{"compound": "pyrochlore indium germanate", "method": "r²SCAN+rVV10", "ΔHf [eV/atom]": -1.92}
{"compound": "cubic VGe", "space_group": "No. 198", "method": "r2SCAN", "ΔHf [eV/atom]": -0.26}
{"compound": "cubic Nd3Te4", "space_group": "No. 220", "method": "r2SCAN", "ΔHf [eV/atom]": -1.68}
{"compound": "tetragonal CaCrF4", "space_group": "No. 140", "method": "PBEsol", "ΔHf [eV/atom]": -3.06}
{"compound": "monoclinic LaRh3Sb2", "space_group": "No. 12", "method": "r2SCAN", "ΔHf [eV/atom]": -0.82}
{"compound": "orthorhombic YNiGa4", "space_group": "No. 63", "method": "r2SCAN", "ΔHf [eV/atom]": -0.56}
{"compound": "orthorhombic In2SbTe3", "space_group": "No. 71", "method": "r²SCAN+rVV10", "ΔHf [eV/atom]": -0.26}
{"compound": "triclinic Ni28Si42O", "space_group": "No. 1", "system": "spin-restricted", "method": "r2SCAN", "ΔHf [eV/atom]": -0.39}
{"compound": "triclinic AsTeS5", "space_group": "No. 1", "method": "r²SCAN+rVV10", "ΔHf [eV/atom]": 0.02}
{"compound": "Heusler Pd2MnSn", "method": "r2SCAN", "ΔHf [eV/atom]": -0.53}
{"compound": "Ag4TeSe5", "space_group": "P-1", "method": "r²SCAN+rVV10", "ΔHf [eV/atom]": -0.03}
{"compound": "Sr3WO6", "space_group": "R-3", "method": "r2SCAN", "ΔHf [eV/atom]": -2.98}